Simulation summary

crystal & symmetry & system & method & remark & electron affinity [eV] & experimental value \\
\hline
In3AlP4 & P3m1 & (11-20) surface, 8.1 Å film & DFT (PBEsol) & - & 3.77 & - \\
orthorhombic MgSiN2 & Pna21 & (010) surface, 9.7 Å film & rev-vdW-DF2 & - & 2.86 & - \\
Be$_3$ZnSTeSe$_2$ (010) surface & Cm, #8 & 7.6 Å film & DFT (PBE) & - & 4.08 & - \\
InGaO3 & R3c & (11-20) surface, 10.5 Å film & HSE06@PBE & - & 5.32 & - \\
AgBiOCl$_2$ & Cmcm, #63 & ultrathin sheet, 1 layer & HSE06@PBE & - & 3.46 & - \\
Mg2ZnO3 & C2/m & (100) surface, 19.2 Å film & HSE06@PBE & - & 2.38 & - \\
HfZr$_2$SnS$_8$ & Cm, #8 & ultrathin sheet, 1 layer & r2SCAN+rVV10 & - & 5.58 & - \\
lithium indium diselenide (010) surface & Pna2$_1$, #33 & 12.6 Å film & SCAN & - & 4.06 & - \\
ordered CdS$_{0.8}$Se$_{0.2}$ (11$\bar{2}$0) surface & R3m, #160 & 4.2 Å film & r2SCAN meta-GGA & - & 3.68 & - \\
AlBN$_2$ (11$\bar{2}$0) surface & P3m1, #156 & 5.7 Å film & DFT (PBE) & - & 2.76 & - \\
Cd$_2$HgS$_2$Te (11$\bar{2}$0) surface & P3m1, #156 & 4.3 Å film & DFT (PBEsol) & - & 3.88 & - \\
ZrSSe & P3m1, #156 & ultrathin sheet, 1 layer & rev-vdW-DF2 & doubtful & 5.32 & - \\
BaNCSCl (010) surface & P2$_1$/m, #11 & 4.6 Å film & LAK & - & 2.13 & - \\
CuPt-ordered In$_{0.5}$Ga$_{0.5}$As (11$\bar{2}$0) surface & - & 6.3 Å film & HSEsol & - & 4.45 & - \\
ordered In$_{0.8}$Al$_{0.2}$As (010) surface & Cm, #8 & 4.3 Å film & r2SCAN meta-GGA & - & 3.51 & - \\
ordered InSe$_{0.5}$S$_{0.5}$ (100) surface & Pmn2$_1$, #31 & 6.1 Å film & SCAN & - & 4.69 & - \\
rutile SnO2 & P42/mnm & (100) surface, 4.8 Å film & HSE06@PBE & - & 6.08 & SnO2 (P42/mnm): electron affinity = 4.8 eV \\
MgSiAs2 & P3m1 & (11-20) surface, 10.1 Å film & PBEsol+D3(BJ) & - & 4.30 & - \\
HfSnO$_4$ (100) surface & Cmmm, #65 & 13.6 Å film & DFT (PBE) & - & 5.95 & - \\
ordered Ge$_{0.5}$Si$_{0.5}$O$_2$ (100) surface & Cmmm, #65 & 12.3 Å film & DFT (PBE) & - & 5.42 & - \\
ordered Sc$_{0.5}$Al$_{0.5}$N (110) surface & P4/mmm, #123 & 15.0 Å film & HSE06 hybrid DFT & - & 1.97 & - \\
ordered Na$_{0.5}$Li$_{0.5}$AlO$_2$ (010) surface & C2/m, #12 & 7.1 Å film & DFT (PBE) & - & 2.10 & - \\
cubic rubidium selenide (111) surface & - & 18.4 Å film & DFT (PBE) & - & 1.30 & - \\
SnPtS$_2$Se$_2$ & C2/m, #12 & ultrathin sheet, 3 layers & HSE06@PBE & - & 4.78 & - \\
yttrium niobate (001) surface & P2/c, #13 & 5.3 Å film & DFT (PBEsol) & - & 3.15 & - \\
lonsdaleite silicon (0001) surface & - & 6.3 Å film, hydrogen-capped & HSE06@PBE & - & 3.25 & - \\
WMo$_2$S$_6$ & Cm, #8 & ultrathin sheet, 2 layers & HSE06@PBE & doubtful & 3.75 & - \\
WSSe & - & neutral missing W atom (VW) in a sheet, 36-atom cell & DFT (PBE) & doubtful & 5.39 & - \\
indium(I) chloride & - & film with its surfaces parallel to the (001) planes, about 9 Å thick & DFT (PBE) & - & 3.23 & - \\
Sc5InN6 & C2/m & (100) surface, 14.3 Å film & DFT (PBEsol) & - & 3.36 & - \\
zirconium nitride chloride & R$\bar{3}$m, #166 & ultrathin sheet, 3 layers & DFT-LDA & - & 5.05 & - \\
orthorhombic NaTaO3 & Pnma & (001) surface, 8.2 Å film & HSE06 hybrid DFT & - & 3.48 & - \\